DFT results

- 2H-WSe2 (P63/mmc), +2.25% shear strain between [1-100] and [11-20]: rev-vdW-DF2 lowest zone-centre optic mode frequency (negative when imaginary) 15.43 cm⁻¹
- Ni5Al3 (Cmmm), +2% biaxial strain in the (100) plane: PET-OMat-S (machine-learned potential) atomic volume 11.7 Å^3/atom
- Au₂AgIn₂Sn (#115), (001) plane strained biaxially by -1.5%: PBEsol (remark: doubtful) elastic strain energy 1.291 meV atom⁻¹
- NbRh₃Ge₂ (#123): SevenNet-0 (machine-learned potential) formation energy per atom -0.46 eV/atom
- LiCuGa₂Se₄ (#82), +0.75% axial strain in the [110] direction: r²SCAN lowest zone-centre optic mode frequency (negative when imaginary) 68.32 cm⁻¹, average high-frequency dielectric constant 7.106, zero-frequency electronic refractive index (directional average) 2.666
- Zr₂NbPd (#123): r²SCAN intrinsic resistivity at 300 K 27.8 uOhm cm
- ScLaYAg (#99): PBEsol atomic volume 25.7 Å^3/atom
- Ga₄PN₃ (#8): r²SCAN average distance from N to its 4 nearest neighbors 2.012 Å, average distance from P to its 4 nearest neighbors 2.219 Å